Compound  Space group  Theory  min ω$_{opt}$(Γ) (r2SCAN, < 0 if imaginary) [cm^-1]  max. phonon frequency at q = 0 (r2SCAN, without NAC) [cm^-1]  ω$_{min}$ at cell-doubling q-points (r2SCAN, negative if imaginary) [cm^-1]  Phonon ω$_{min}$ (r2SCAN, negative if imaginary, else 0) [cm^-1]  r²SCAN maximum phonon frequency ω$_{max}$ [cm^-1]  avg. phonon freq. (DFT, r2SCAN) [cm^-1]
AlSiCN  P3m1  r2SCAN, harmonic  258  801  159  0  981  565
Au$_{3}$RhZr$_{2}$  P4mm  r2SCAN, harmonic  66  207  18  0  226  118
CaGeTe2  Pm  r2SCAN+rVV10, harmonic  49  192  27  0  219  116
MnGa2  P4/mmm  r2SCAN, harmonic  94  229  45  0  261  154
ZnBeSi2N4  Pc  r2SCAN, harmonic  166  953  137  0  1057  559
antifluorite K$_{2}$S  -  r2SCAN+rVV10, harmonic  130  176  67  0  242  130
Lu3Os4Si13  Pm-3n  r2SCAN, harmonic  31  476  45  0  476  225
VTiP  Pnma  r2SCAN+rVV10, harmonic  169  476  99  0  476  296